Computed values

r2SCAN run on Hf3WN6 (Pna21) finished: net spin moment = 0.0 Bohr magnetons per atom
r2SCAN run on NiGe4 (R-3m) finished: formation energy per atom = 0.0 eV atom⁻¹
r²SCAN+rVV10 run on Heusler Co2FeSi(111) surface finished: surface energy σ = 3.2 J m-2
r²SCAN+D4 run on Bi6Po2Te4Se3 (C2/m) finished: B0 = 29 GPa
PBEsol run on Ni2Pd4Te (P4/mmm) finished: density = 10.36 g/cm^3, energy relative to the most stable decomposition products = 126 meV/atom, electronic density of states at the Fermi level N(EF) = 1.54 per eV per atom
r2SCAN run on AlSnF7 (Imma) (remark: the crystal is unstable) finished: reaction energy for F2 evolution = 4.99 eV per molecule
r²SCAN+rVV10 run on zinc-blende HgSe (F-43m) finished: density = 8.00 g/cm^3, energy relative to the most stable decomposition products = 24 meV/atom, crystal binding energy relative to isolated atoms = 1.95 eV atom⁻¹, electronic density of states at the Fermi level N(EF) = 0.01 per eV per atom; vs measured: density 8.24 g/cm³ (zincblende, calculated from unit cell), cohesive energy 1.82 eV per atom (298 K)
r2SCAN run on V4TcO8 (R3m) finished: cell volume per atom = 10 Å³/atom